Computed values

compound & symmetry & functional & magnetic moment per atom [μB/atom] \\
\hline
PbO (lead monoxide) & P4/n & HSE06+D3 & 0.00 \\
LaLuS3 & Pnma & r2SCAN & 0.00 \\